DFT results

compound & space group & system & method & remark & result & lab value \\
\hline
ordered Al$_{0.5}$InGa$_{0.5}$O$_3$ & R3 & - & PBE & - & mean atomic volume 11.4 Å3/atom & - \\
Mg$_2$Cu$_3$Zn intermetallic & R$\bar{3}$m & neutral V$_{\mathrm{Cu}}$ defect, 24-atom cell, from the pure elements & LDA & doubtful: it includes the strain energy of another functional's geometry & defect formation enthalpy ΔH$_f$ 1.63 eV & - \\
ordered Si$_{0.5}$Ge$_{0.125}$Sn$_{0.375}$ & Cm & Sb$_{\mathrm{Ge}}$ defect, 1 in 4 & SevenNet-l3i5 (machine-learned potential) & - & substitution energy E$_{sub}$ 0.57 eV & - \\
VO$_2$(R) & - & - & LDA & - & length of lattice vector a 4.534 angstrom; cell length c 2.722 angstrom & a = 4.55, c = 2.87 Å (rutile type) \\
TaWMo intermetallic & I4mm & (100) surface, 9.5 Å film & EAM (force field) & - & γ$_{surf}$ 2.64 J/m² & - \\
Hf3S4Se2 & P-3m1 & As substituting for S (site 1 of 2), 25% As & HSE06 & - & calculated energy of the lowest unoccupied state relative to the highest occupied state 0.000 eV & - \\
zirconium iron germanide ZrFe$_6$Ge$_6$ & P6/mmm & - & PBEsol & - & ΔE$_f$ -0.35 eV/atom & - \\
lanthanum iridium silicide LaIrSi$_3$ & I4mm & (100) surface, 6.4 Å film & PBEsol+SOC & doubtful & DOS within ~0.2 eV of E$_F$ 0.370 states/eV per atom & - \\
indium nitride InN & - & thin (110)-oriented layer, about 11 Å thick, with Ga for the outermost In & PBEsol & - & electron affinity (EA) 5.17 eV & - \\
lead bromide PbBr$_2$ & P6$_3$mc & - & rVV10 & - & average electron effective mass 0.40 m_0 & - \\
barium sulfide Ba$_2$S$_3$ & I4$_1$md & (110) surface, 6.5 Å film & HSE06 & - & electron affinity (EA) 1.88 eV & - \\
tantalum tungsten molybdenum phosphide TaWMoP$_3$ & Amm2 & neutral V$_{\mathrm{P}}$ defect (next to 4 Ta and 2 W), 30-atom cell, from the pure elements & PET-OMat-S (machine-learned potential) & - & defect formation enthalpy ΔH$_f$ 3.53 eV & - \\
ordered AlSb$_{0.2}$P$_{0.2}$As$_{0.6}$ & Cm & - & GFN1-xTB (tight binding) & - & Voigt–Reuss–Hill shear modulus 27.88 GPa; Hill-averaged Young's modulus 73.65 GPa; maximum phonon frequency at Γ (simulation cell) 406.9 cm⁻¹; Poisson's ratio (Voigt–Reuss–Hill average) 0.321; estimated Vickers hardness (empirical correlation) 4.209 GPa; longitudinal acoustic velocity (polycrystalline average) 5.251 km s⁻¹ & - \\
Zn2SSe & Cm & - & LDA & doubtful: it includes the strain energy of another functional's geometry & ΔE$_f$ -0.72 eV/atom & - \\
sodium yttrium fluoride NaYF$_4$ & R$\bar{3}$m & (11$\bar{2}$0) surface, 3.8 Å film & LDA & - & ⟨d$_{NN}$⟩ 2.125 angstrom; z$_{max}$ − z$_{min}$ of the slab's atomic positions 2.375 angstrom; shortest interatomic contact 2.089 angstrom & - \\
ordered Sn$_{0.5}$Ge$_{0.25}$Si$_{0.25}$ (010) & Cm & 11.0 Å film & LDA & doubtful: it includes the strain energy of another functional's geometry & γ$_{surf}$ 0.65 J/m² & - \\
spinel MgIn2O4 & Fd-3m & neutral Mg vacancy, 28-atom cell, from the pure elements & AM05 & doubtful: it includes the strain energy of another functional's geometry & defect formation enthalpy ΔH$_f$ 8.94 eV & - \\
B20 MnSi (001) & - & 8.9 Å film & LDA & - & net magnetization 0.73 Bohr magnetons per atom & - \\
zinc-blende CdS (110) & F$\bar{4}$3m & 12.4 Å film & PBE & doubtful: it includes the strain energy of another functional's geometry & γ$_{surf}$ 0.35 J/m² & - \\
Cs2SnI6 & Fm-3m & (111) surface, 20.9 Å film & AM05 & - & electron affinity (EA) 5.08 eV & - \\
manganese nickel copper antimonide Mn$_2$NiCuSb$_2$ & P$\bar{4}$m2 & - & PBEsol & - & mean atomic volume 17.2 Å3/atom & - \\
yttrium scandium nitride YScN$_2$ & - & thin (110)-oriented layer, about 10 Å thick ({100} on the underlying cubic axes) & PBEsol & - & electron affinity (EA) 3.15 eV & - \\
MoTaSe$_3$Te & P3m1 & - & rVV10 & - & length of lattice vector a 3.488 angstrom; cell length c 13.29 angstrom & - \\
magnesium tin sulfide Mg$_2$SnS$_3$ & P$\bar{3}$m1 & (10$\bar{1}$0) surface, 6.6 Å film & r2SCAN & - & ⟨d$_{NN}$⟩ 2.431 angstrom; z$_{max}$ − z$_{min}$ of the slab's atomic positions 7.174 angstrom; shortest interatomic contact 2.391 angstrom & - \\
2H-GaSb (10$\bar{1}$0) & - & 3.7 Å film & LDA & - & E$_{vac}$ − E$_{VBM}$ 5.09 eV & GaSb (F-43m): ionisation energy = 4.8 eV (photoemission threshold) \\
β-Si$_3$N$_4$ & - & O$_{\mathrm{N}}$ defect (site 1 of 2), 1 in 16 & PBEsol & - & average distance from the dopant site to its 3 nearest neighbors 1.807 angstrom; volume change per atom 0.842 % & - \\
B2 FeCo (110) & - & 6.0 Å film & PBEsol & - & DOS within ~0.2 eV of E$_F$ 0.773 states/eV per atom; spin polarisation near the Fermi level -60.13 %; maximum local spin moment 2.865 Bohr magnetons & - \\
CoCuAl$_2$ intermetallic & P4/mmm & - & PBEsol & - & net magnetization 0.08 Bohr magnetons per atom & - \\
Pd2InSb & P4/mmm & - & PBE & - & DOS within ~0.4 eV of E$_F$ 0.391 states/eV per atom & - \\
molybdenum chromium germanide MoCr$_2$Ge$_6$ & C222 & (001) surface, 6.7 Å film & PBE & doubtful & ⟨d$_{NN}$⟩ 2.543 angstrom; z$_{max}$ − z$_{min}$ of the slab's atomic positions 4.765 angstrom; shortest interatomic contact 2.424 angstrom & - \\
TiPdSi2 & Pmn21 & - & PBEsol & - & length of lattice vector a 3.910 angstrom; length of lattice vector b 5.725 angstrom; cell length c 5.042 angstrom; density ρ 6.194 g/cm^3; ⟨d$_{NN}$⟩ 2.529 angstrom; shortest interatomic contact 2.508 angstrom & - \\
CuTe$_2$Br & - & 2D sheet & PBE & - & E$_{vac}$ − E$_{VBM}$ 5.13 eV & - \\